[HSE] Ba₂AgAs (R-3m): formation energy = -0.81 eV per atom